Computed values

- alpha-MoO3 (space group Pnma), sheet, 2 layers: optB88-vdW valence band maximum below the vacuum level 8.72 eV; vs observed: MoO3 (Pnma): ionisation energy = 9.5 eV
- GaAl4P2Sb3 (space group R3m): PBEsol VRH shear modulus G 34.09 GPa, Young's modulus (Voigt–Reuss–Hill average) 86.64 GPa, C11 113.5 GPa, C12 39.15 GPa, C13 33.94 GPa
- (100)-oriented Si3CGe2 surface (space group I-4m2, no. 119), t_film = 7.3 Å: PBE electron work function 4.64 eV
- ZrSnTe4, Va_Te^{0} (next to 2 Sn and 1 Zr) in a sheet, simulation box of 36 atoms: PBE N(E) within ~0.4 eV of E_F 0.401 states/eV per atom
- ordered Mg0.75Zn0.25S (space group Pm-3m, no. 221): SevenNet-l3i5 (machine-learned potential) average volume per atom 17.7 A^3/atom
- BaIr2P2 (space group I4/mmm), (101) surface, 7.5 Å film: PBE N(E) within ~0.2 eV of E_F 0.264 states/eV per atom
- LiBeAs (space group P4/nmm), (100) surface, 11.3 Å film: PBEsol computed E_g^dir 1.594 eV
- (100)-oriented YTiSi surface (space group P4/nmm, no. 129), t_film = 6.1 Å: r2SCAN (remark: doubtful) electron work function 3.58 eV
- LuScNi2Sb2 (space group R3m, no. 160), Va_Lu^{0}, simulation box of 24 atoms: PBEsol computed widest DOS gap near the Fermi level E_F 0.268 eV, computed E_gap (HOMO-LUMO) 0.000 eV
- ordered Ba0.5Ca0.5Si2 (space group C2221, no. 20): PBEsol average volume per atom 23.0 A^3/atom
- (100)-oriented ordered PdGe0.5Si0.5 surface (space group Pmn21, no. 31), t_film = 7.0 Å: PBEsol electron work function 4.56 eV
- InGa2Al3P6 (space group P31m): PBE average volume per atom 21.7 A^3/atom
- ordered ZrSe1.5S1.5 (space group Pm, no. 6): PET-OMat-S+D3(BJ) (machine-learned potential) average volume per atom 21.8 A^3/atom
- Ba2S3 (space group I41md, no. 109), Y_Ba (5-fold site), doped with 25% yttrium: HSE06 computed E_gap (HOMO-LUMO) 0.000 eV
- PbSi2Ge3 (space group I-4m2, no. 119): PET-OMAD-S (machine-learned potential) (remark: without LO-TO splitting) maximum zone-center phonon frequency (no LO-TO splitting) 369 cm^-1
- (11-20)-oriented GaBSb2 surface (space group R3m, no. 160), t_film = 4.0 Å: PBEsol nearest-neighbor distance averaged over all atoms 2.298 Å, z_max − z_min of the slab's atomic positions 2.942 Å, closest atom–atom distance 2.180 Å
- Cs2ZrBr3I3 (space group R3m, no. 160), Va_Cs^{0} (site 2 of 2), 36-atom supercell, elemental reference states: PBEsol (remark: doubtful) formation enthalpy 4.18 eV
- ordered AlSe0.5S0.5 (space group P-6m2, no. 187), Se_S^{0}, 32-atom supercell, elemental reference states: LDA (remark: doubtful: it includes the strain energy of another functional's geometry) formation enthalpy 0.49 eV
- Ba3SrNb2O9 (space group P-3m1, no. 164): r2SCAN computed widest DOS gap near the Fermi level E_F 3.506 eV, computed E_gap (HOMO-LUMO) 3.506 eV
- SiGe (space group R-3m), Sb substituting for Ge, 1 in 14: MACE-MPA-0 (machine-learned potential) ΔE_sub 0.56 eV
- ordered GaP0.5As0.5 (space group R3m, no. 160), Ga_As^{0} (site 2 of 2), 32-atom supercell, elemental reference states: MS2 (remark: doubtful: it includes the strain energy of another functional's geometry) formation enthalpy 1.92 eV
- (010)-oriented Ni3In2Sb2 surface (space group Cm, no. 8), t_film = 6.1 Å: LDA (remark: doubtful: it includes the strain energy of another functional's geometry) specific surface energy 1.27 J/m²
- PtAuSn8 (space group C222, no. 21): SevenNet-0 (machine-learned potential) lowest optical-branch frequency at the BZ center (negative for an imaginary mode) 21.47 cm^-1
- zinc-blende aluminum monophosphide, Va_P^{0}, P-rich limit, 54-atom supercell: SevenNet-l3i5+D3(BJ) (machine-learned potential) formation enthalpy 4.05 eV